Calculated properties

According to r2SCAN, Ca2Pt2Si in C2/c has a Ca-3d N(EF) per eV per Ca atom of 0.30, a Pt-5d N(EF) per eV per Pt atom of 0.20 and a Si-3p N(EF) per eV per Si atom of 0.55.
According to r2SCAN, Zn2K2O3 in P21/c has an occupation n_3p per K atom of 5.9, a centre of gravity of the occupied K 3p states with respect to the top of the valence band of -12.70 eV, an occupation n_3d per Zn atom of 9.9, a centre of gravity of the occupied Zn 3d states with respect to the top of the valence band of -4.90 eV, an occupation n_2p per O atom of 5.4 and a centre of gravity of the occupied O 2p states with respect to the top of the valence band of -1.94 eV.
At the r2SCAN level, NiCoTi2 in P4/mmm shows a Ti-3d N(EF) per eV per Ti atom of 0.99, a Co-3d N(EF) per eV per Co atom of 0.21 and a Ni-3d N(EF) per eV per Ni atom of 0.59.
At the r2SCAN level, KSH in P21/m shows an elastic tensor component C46 of 1.3 GPa.
At the r²SCAN+rVV10 level, CsMgPuTe3 in Cmcm shows an electron mass parallel to the c-axis of 2.3 m_e and an a-axis electron effective mass of 5.8 m_e.
At the r2SCAN level, Be3Co4B in P4/mmm shows an ωp of 5.81 eV, an rms Fermi velocity ⟨v_F²⟩^(1/2) of 4.84 ×10⁵ m/s, a ρ0 × λ of 7.53 ×10⁻¹⁶ Ω m², a minimum plasma frequency of 3.65 eV, a largest principal plasma frequency of 6.63 eV and a ρλ product along the best axis of 5.71 ×10⁻¹⁶ Ω m².
According to r2SCAN, LaO2 in P-1 has an effective valence band density of states (300 K) of 6.9e+19 per cm³, an energy offset ΔE to the next same-spin valence band of 0.10 eV and an energy spacing ΔE between the α- and β-spin valence-band tops of 0.16 eV.
According to r2SCAN, GaNi5Sb in P4/mmm has a ΔHf of -0.18 eV per atom.